Computed values

compound  space group  theory  direct absorption onset at α = 1 μm⁻¹ [eV]  calculated absorption threshold measured from the band-gap energy [eV]  direct absorption onset at α = 10 μm⁻¹ [eV]  direct-transition absorption coefficient α(589 nm) [per μm]  maximum theoretical PV efficiency for a 0.5-micrometer-thick absorber (direct absorption only) [%]
orthorhombic Ga₄CdBaO₈  Imm2, orthorhombic  r²SCAN shifted to the HSE06 gap  4.14  0.09  4.76  0.00  0.0